First-principles data

Calculations on Se on O's site in wurtzite ZnO (space group P63mc) (neutral, 1e20 defects/cm³, averaged over directions) with r2SCAN + T-matrix and Boltzmann transport (remark: this method missed its lab check) yield a lattice thermal conductivity (LTC) at T = 200 K of 46.5 W/mK, a lattice thermal conductivity (LTC) at T = 400 K of 23.8 W/mK and a lattice thermal conductivity (LTC) at T = 600 K of 15.7 W/mK.
With r2SCAN, we obtain for hydrogen interstitial in melt-quenched amorphous InGaZnO₄ (3 K/ps) (defect charge +1, OH group bound through O to Ga, In and Zn at 2.03, 2.26 and 2.38 Å, respectively, next-nearest O at 2.64 Å from H) (remark: a learned potential made the glass; this method's wavenumbers just missed their lab check) a calculated harmonic O-H stretch frequency of 3714 1/cm, an O–H bond distance of 0.968 angstrom and a Bader charge of the hydrogen atom of 0.57 e.